First-principles data

When ordered Sn0.1Si0.9 (R3m, no. 160) is calculated with DFT (r2SCAN), the formation energy is 0.1 eV per atom.